Simulation summary

r2SCAN gives InAg2Ca2 in C2/c an Ag–Ag nearest-neighbor distance of 2.76 Å, a dNN(Ag–In) of 2.87 Å and a dNN(Ca–Ag) of 3.14 Å.
r2SCAN predicts that AuPt6Rh in P4/mmm has a Pt–Pt nearest-neighbor distance of 2.75 Å, a dNN(Rh–Pt) of 2.75 Å and a dNN(Pt–Au) of 2.80 Å.
r2SCAN+rVV10 gives ThIn2Hg2I6 in C2/m a dNN(Th–I) of 3.06 Å, a dNN(In–I) of 3.37 Å and a dNN(Hg–I) of 3.67 Å.
r2SCAN predicts that MoNaKO2F4 in P4/nmm has a dNN(Mo–O) of 1.75 Å, a dNN(Mo–F) of 1.93 Å, a dNN(Na–O) of 2.27 Å and a dNN(K–F) of 2.86 Å.